Computed values

Task: estimate the HSE06 result for the S–S complex (S_Si–S_Si) in silicon-I (charge +1, spin 1/2, about D3d symmetry, nucleus: Si with 4 Si at 2.35 to 2.36 Å, 3.86 Å from the atom with the most spin, mean of 6 alike) (remark: probably depends on the cell's size; sensitive to the k-mesh).
Answer: site spin magnetisation (Voronoi-cell integration) 0.006 electrons and PAW-sphere s spin population of the atom 0.001 electrons

Q: What does r2SCAN-D4/SMD//B3LYP-D4 give for OH⁻ attack on an InCl₂(H₂O)-NHIn(OH)₂(H₂O) cluster representing InN with In–N bond rupture in aqueous medium (explicit solvation by 3 extra waters, 1 molar etchant, hydrolytic mechanism) (remark: this method missed its lab check; includes the metal's uptake of water; the metal may hold too few waters; forms with a further bridge, which can be much lower, were left out)?
A: The free energy of the pre-reaction complex with respect to the isolated reactants at 25 °C is -69.0 kJ/mol, the ΔG(separated reactants → TS) at 25 °C for In–N rupture is -13.2 kJ/mol and the free energy of the product complex with respect to the isolated reactants at 25 °C is -83.7 kJ/mol.

Q: What does r²SCAN give for the Si–O complex (Si_Ga–Oᵢ) in monoclinic gallium(III) oxide (charge -1, at a 4-fold site of Ga, C1 symmetry, atom: the defect's O, with 1 Si, 2 Ga and 3 O as neighbours) (remark: the structure may be metastable in r2SCAN)?
A: The on-site IFC along the stiffest principal axis (rest of the lattice fixed) is 31.4 eV/Å², the on-site IFC (intermediate axis, other atoms fixed) is 20.0 eV/Å² and the minimum principal value of the onsite force-constant tensor Φ_ii (all other atoms clamped) is 15.4 eV/Å².

Task: estimate the r2SCAN with semicore states result for an O atom (bonded to 3 In at 2.11 to 2.17 Å) in a-In–Ga–Zn–O with cation ratio In:Ga:Zn = 10:1:1 (melt-quench model no. 7, without defects) (remark: such values missed their lab check; a learned potential made the glass; the sign means little, as η is near 1).
Answer: electric quadrupole coupling constant C_Q of the O-17 nucleus 2.01 MHz

Q: What does optB88-vdW//rev-vdW-DF2 give for the reaction CO* → C* + O* on Mo(110) precovered with 2.3 acac per nm² (1.75 nm² cell, acac: acetylacetonate) (remark: the same calculation in rev-vdW-DF2 missed its lab check on clean surfaces' barriers; the layer has a lower arrangement that the search missed; any barrier to entering the layer is left out)?
A: The saddle-point energy with respect to the gaseous reactant is -1.15 eV.

Q: What does B3LYP-D4/C-PCM give for the second transition state of water-phase Si-N scission in the silicon nitride model Si(OH)₂F-NHSiH₃ by an OH⁻/N(CH₃)₄⁺ etchant (3 further explicit waters, etchant at 1 mol/L, its parts already together, associative path; at this point: H transfer)?
A: The Si–N distance to the leaving group is 1.910 Å and the absolute value of the imaginary frequency is 1032 1/cm.

Task: estimate the ωB97M-V/SMD//B3LYP-D4 result for the H₃O⁺-assisted cleavage of the Si–N bond of Si(NH₂)₃-NHSiF₃ (a Si3N4 model cluster) by HF in water (with 3 extra water molecules treated explicitly, 1 mol L⁻¹ preassembled etchant, via an associative pathway) (remark: this method missed its lab check).
Answer: electronic energy of the first intermediate (adduct) relative to the separated reactants -137.8 kJ/mol, ΔE(TS2, 2 H transfers) relative to separated reactants -136.2 kJ/mol, E_elec rel. to isolated reactants (2nd intermediate, adduct) -195.2 kJ/mol and E_el(TS3, Si–O forming) − E_el(separated reactants) -162.3 kJ/mol

Task: estimate the r²SCAN result for AlN (space group P63mc) with 1.39% O occupancy of the N sites (6.7×10²⁰ O atoms per cm³) (periodically doped with neutral impurities, r2SCAN cell parameters from before doping, excluding SOC) (remark: the same calculation in HSE06 missed its lab check; the Fermi level is uncertain; the sampled k-points may miss some valleys).
Answer: Fermi level relative to the valence band maximum 5.465 eV and energy upshift ΔE of the fundamental absorption edge 0.662 eV

Task: estimate the HSE06 result for a Si dangling bond (backed by two Si and one O) with added O near the interface of HfO2/SiO2 on Si(001) (at a depth of 0.5 Å in Si, measured from interface 4 between its lower (001) face and SiO₂) (remark: one site in one model; the site was built around H, so may be tight; a lower structure may be missing; the passivant also bonds to other atoms; includes a wider rearrangement of the stack; not checked against measurements).
Answer: binding energy of O relative to a free O atom (positive if bound), charge state -1 before and after binding 6.78 eV, O detachment energy to a free atom (electron chemical potential at the Si valence band top, positive if bound) 5.44 eV, oxygen binding energy referenced to the free atom for a Fermi level in the middle of the silicon band gap (positive when bound) 6.25 eV and binding energy relative to an isolated O atom with the Fermi level at the Si conduction band minimum (positive = bound) 6.78 eV

Task: estimate the DD-RSH-CAM result for Mn on Al's site in In3AlAs4 (P-43m) (an ordered alloy) (remark: this charge state isn't settled).
Answer: nearest-neighbor Mn-As distance (charge state -1) 2.57 Å and Mn dopant offset from the lattice site at q = -1 0.00 Å

Task: estimate the r2SCAN+rVV10//rev-vdW-DF2 result for SiH₃SiH₂SiH₂ adsorbed on (112)-oriented, Si-terminated tetragonal WSi₂ after prior adsorption of 6.4 Br atoms/nm² (in-plane cell area 1.24 nm²) (remark: the same calculation in rev-vdW-DF2 missed its lab check on clean surfaces; the surface itself rearranges; the layer rearranges into a lower form than its reference).
Answer: ΔE_form (ref. SiH₄(g) and H₂(g)) 0.33 eV and change in E_ads with respect to the pristine surface (positive = less strongly bound) 1.44 eV

Q: What does harmonic transition-state theory on optB88-vdW//rev-vdW-DF2 give for the reaction Ir(MeCp)* → Ir(cyclo[C(CH2)CHCHCHCH])* + H* on Ir(100) (remark: the same calculation in rev-vdW-DF2 missed its lab check on barriers; an adsorbate's ring lies on the surface, and has nearly left its metal; the barrier may be too low, as DFT didn't follow the whole path)?
A: The base-10 logarithm of the per-site reverse rate constant in s⁻¹ at 300 °C and unit coverages is 2.6.

Q: What does r²SCAN give for the Si–H complex (Si_Sb–Hᵢ) in zinc blende gallium antimonide (F4̄3m, No. 216) (charge 0, C3v symmetry, local vibrational mode: the 3rd highest of 4, 2-fold degenerate)?
A: The harmonic vibrational frequency shift on substituting ³⁰Si for the defect's ²⁸Si is -8.1 1/cm.

Task: estimate the r2SCAN+rVV10 result for a surface Ti atom (bonded to 5 O, and to N of the adsorbate; 1.6 Å below the adsorbate-free surface's top heavy atom) beside intact adsorbed NH3 on hydroxylated anatase TiO2(001), with 4.7 terminal OH per nm² (coverage 0.78 per nm²) (remark: the real surface's full reconstruction is left out; at best metastable, as a reacted form is lower).
Answer: distance from Ti to its nearest bonded O neighbour 1.82 Å, longest Ti-O bond distance 2.01 Å and Ti–N(ads) bond length 2.27 Å

Q: What does transition-state theory on r2SCAN+rVV10 give for the reaction Si-N + CH3OH → Si-OCH3 + H-N of one molecule with one Si-N bond in Si₂N₂O in non-crystalline form (one typical 1.69 Å Si–N bond, bonded neighbours: 1 O and 3 N for the target Si, 3 Si for the outgoing N, whose back-bonds lie at 90° and 156° to the bond) (remark: not checked against measurements; a learned potential made the glass; other bonds change too; may be several orders of magnitude too high; includes the molecule's move from another atom, where it may react more easily; the attacked bond doesn't fully break; no tunnelling or back reaction)?
A: The log10 of the first-order rate constant in s⁻¹ at 25 °C for a molecule adjacent to the bond is -14.3.

Task: estimate the RPBE//r2SCAN+rVV10 result for the reaction HF(g) → HF(surface, split or whole) on initially pristine α-Al₂O₃(11̄02) with HF adsorbed at 1.6 nm⁻² (surface area of 1.22 nm² per cell) (remark: not checked against measurements).
Answer: mean ΔE_rxn from zero up to this coverage -1.76 eV and mean differential reaction energy over the coverage step from 0.8 per nm² to this coverage -1.78 eV

Q: What does HSE06 + one-dimensional multiphonon theory give for Fe on the Sn site in cassiterite (tin dioxide) (M_tot = 4 μ_B at q = 0, M_tot = 5 μ_B at q = -1) (remark: other routes probably dominate; such values missed their lab check badly, and real capture can be far faster)?
A: The electron capture cross-section σ_n at 300 K via direct multiphonon emission, defect charge q = 0 before capture is 1.8e-20 cm², the electron capture cross-section σ_n at 150 K via direct multiphonon emission, defect charge q = 0 before capture is 1.3e-20 cm², the electron capture cross-section σ_n at 450 K via direct multiphonon emission, defect charge q = 0 before capture is 2.8e-20 cm², the nonradiative electron capture coefficient at 300 K, direct multiphonon emission, for a center initially in charge state 0 is 4.3e-13 cm³/s and the E_σ for electron capture near 300 K, initial charge state q = 0 is 0.03 eV.

Q: What does r2SCAN ΔSCF on r2SCAN+rVV10 geometries give for a C atom (bonded to 2 H, C and Ga, and to W of the surface; one of 3 alike) of intact adsorbed GaEt3 on bare (110)-oriented tungsten surface (adsorbed at a surface density of 0.88 × 10¹⁴ per cm²) (remark: not checked against measurements; at best metastable, as a reacted form is lower)?
A: The core-level C 1s binding-energy shift (relative to C bonded to 2 H, C and Ga in gaseous GaEt3, after adding the adsorbate-free surface's work function) is -0.94 eV, the initial-state part of the C 1s shift (relative to C bonded to 2 H, C and Ga in gaseous GaEt3, after adding the adsorbate-free surface's work function) is 1.82 eV and the final-state (screening) part of the C 1s shift (relative to C bonded to 2 H, C and Ga in gaseous GaEt3, after adding the adsorbate-free surface's work function) is -2.76 eV.

Task: estimate the r²SCAN result for the Cd–Si complex (Cd_Ga–Si_Ga) in hexagonal gallium nitride (charge 0, C1 symmetry, local vibrational mode: the 4th highest of 10 found about its light atoms, mainly a stretch of N-Si) (remark: the defect has a further local mode, which wasn't calculated; may lie within the host's longitudinal optical band).
Answer: fraction of the mode's kinetic energy on one N atom 1.79 Å from the defect Si atom 0.44, KE(defect Si)/KE(mode) 0.14, largest single-atom fractional contribution to the kinetic energy of the mode among 3 nearby nitrogen atoms 0.04, normalized kinetic energy distribution (KED) weight of the N atom contributing 2nd most to the mode out of 3 nearby 0.03 and mode kinetic energy fraction on the 3rd-largest contributor of 3 nearby N atoms 0.02

Task: estimate the rev-vdW-DF2 on r2SCAN+rVV10 geometries result for the reaction Na-O + H2 → Na-H + H-O of one molecule with one Na-O bond in Na₂Si₂O₅ in non-crystalline form (lowest value found among bonds of this type) (remark: the same calculation in r2SCAN+rVV10 missed its lab check on reaction energies; a learned potential made the glass; the search is unsure in glasses with a metal; the attacked bond doesn't fully break).
Answer: ΔE_rxn (vs. free molecule + empty glass, negative = favourable) 0.54 eV

Task: estimate the HSE06 on r2SCAN geometries result for an In atom (bonded to 6 O; 2.47 Å from the defect) at interstitial H (charge -1; as a hydroxyl; nearest metals In at 2.5 Å, In at 2.5 Å, In at 2.5 Å, Ga at 2.9 Å and Ga at 3.1 Å) in amorphous In-Ga-O with In:Ga = 1:2 (remark: such values missed their lab check, which had only other elements; a learned potential made the glass; metals trap two of the electrons, and in HSE06 such forms are almost never as stable as charge +1; includes a lasting rearrangement of the glass).
Answer: C_Q(¹¹⁵In) 183 MHz

Task: estimate the binary-encounter-Bethe (BEB) theory on G0W0 levels//ωB97X-D3(BJ) result for gaseous Mo(NMe2)2 (name: bis(dimethylamido)molybdenum) (remark: not checked against measurements).
Answer: total cross section for ionization by electron impact at 50 eV 23.8 Å², total cross section for ionization by electron impact at 70 eV 24.8 Å², total cross section for ionization by electron impact at 100 eV 23.9 Å², total cross section for ionization by electron impact at 200 eV 18.7 Å², total cross section for ionization by electron impact at 500 eV 10.9 Å² and total cross section for ionization by electron impact at 1000 eV 6.58 Å²

Q: What does r2SCAN-D4//ωB97X-D3(BJ) give for the gas-phase protolysis Rh(Me-amd)(CO)2 + HBr → RhBr(CO)2 + HMe-amd (HMe-amd: N,N'-dimethylacetamidine, Me-amd: N,N'-dimethylacetamidinate) (remark: the same calculation in ωB97M-V missed its lab check on transition metals' reaction enthalpies)?
A: The enthalpy change from reactants to products at 298 K is 35.1 kJ/mol.

Task: estimate the LAK on r2SCAN geometries result for an O atom (bonded to 2 In and 2 Zn at 1.97 to 2.34 Å) in amorphous In-Zn-O with In:Zn = 1:2 (melt-quench model no. 7, without defects) (remark: such values missed their lab check; a learned potential made the glass; the sign means little, as η is near 1).
Answer: electric quadrupole coupling constant C_Q of the O-17 nucleus 2.04 MHz

Task: estimate the GGA-PBEsol result for polar orthorhombic (Pca21) HfO₂ with Sr on 3.12% of the cation sites and Mo on 3.12% of the cation sites (zero stress, single Hf₃₀SrMoO₆₄ SQS, homogeneous polarization switching via Pbcm, O ions crossing the cation planes) (remark: not checked against measurements).
Answer: ferroelectric switching barrier 155.0 meV per formula unit, reaction energy of polarization switching, E_final − E_initial, without dopant rearrangement 1.4 meV per formula unit and spontaneous polarization P_s (half the switched charge along c) 68.2 μC/cm²

Task: estimate the rev-vdW-DF2 result for AlH(CH₃) adsorbed on the Cp-precovered, Al/Sc-terminated Al₃Sc(111) surface (3.0 Cp/nm²) (in-plane cell area 2.03 nm²) (remark: the surface itself rearranges; may include a further rebuilding of the surface).
Answer: q_Bader(ads) -0.26 e, work function shift upon adsorption 0.04 eV and top harmonic vibrational frequency of the adsorbed species 3045 1/cm

Q: What does PBEsol ΔSCF on HSE06 geometries give for an O atom (bonded to 1 H at 0.97 Å, 1 Ga at 1.90 Å and 1 In at 2.21 Å; bonded to the added H; 6.3 Å into the amorphous In3GaZn2O8 from the interface) at W on In's site with added H (charge +4; 4.5 Å into the amorphous In3GaZn2O8 from the interface) in a stack of amorphous HfO₂ film on amorphous In₃GaZn₂O₈ (remark: atoms' shifts narrowly missed their lab check; one small model of the interface; includes a wider rearrangement of the stack)?
A: The O 1s chemical shift from the average binding energy in the bulk-like region of the amorphous In₃GaZn₂O₈ in the absence of the defect is 2.37 eV, the O 1s binding energy shift due to initial-state effects, relative to the line averaged over the interior of the amorphous In₃GaZn₂O₈ before the defect is introduced is 1.68 eV and the core-hole screening part of the oxygen 1s XPS peak shift from the mean position inside the defect-free amorphous In₃GaZn₂O₈ layer is 0.69 eV.

Task: estimate the r2SCAN+rVV10//rev-vdW-DF2 result for the reaction Al(dmap)(CH3)* → Al(CH3)* + dmap* on Al/Cu-terminated η2-CuAl(001) (axes b < c < a) (dmap: 1-dimethylamino-2-propoxide) (remark: the same calculation in rev-vdW-DF2 missed its lab check; DFT didn't follow the whole path).
Answer: activation energy from the adsorbed reactant 1.11 eV

Task: estimate the r2SCAN on r2SCAN+rVV10 geometries result for a C atom (bonded to 3 H and N; one of 4 alike) of intact adsorbed SiH2(NMe2)2 on OH-terminated amorphous HfO₂ (6.7 OH nm⁻²) (adsorbed at a surface density of 0.84 × 10¹⁴ per cm²) (remark: one small patch, and a learned potential made the glass).
Answer: net Bader charge of the carbon atom in the ground state 0.23 e, final-state partial charge on C from Bader analysis, including the charge of the core hole -0.80 e, Bader electron gain ΔN of the adsorbate in response to core ionization (overestimates the transferred charge) 0.11 and max–min spread in initial-state C 1s chemical shifts among like atoms 0.39 eV

Task: estimate the ωB97M-V//ωB97X-D3(BJ) result for gaseous Co(Me-amd)(NH2NH) (Me-amd: N,N'-dimethylacetamidinate) (remark: a ground state's spin is unsure).
Answer: relative energy of the doublet state with respect to the quartet 1.7 kJ/mol

Q: What does HSE06 give for Li on Mg's site in MgZnO2 (Pmc21) (an ordered alloy) (remark: a lower state may be missing; not checked against measurements)?
A: The luminescence band width at 300 K for capture of an electron by the defect with charge 0 is 0.60 eV.

Task: estimate the PBEsol ΔSCF on r2SCAN+rVV10 geometries result for a Cl atom (bonded to Si and Co of the surface; one of 2 alike) of intact adsorbed SnCl4 on bare CoSi2(111), ending in a Si-Co-Si trilayer (coverage 0.91 per nm²) (remark: its lab check passed, but had no case like this; partly dissociated, with a bond stretched by over 18%; at best metastable, as a reacted form is lower).
Answer: BE(Cl 2p3/2) relative to the Fermi edge with single-line experimental calibration 198.90 eV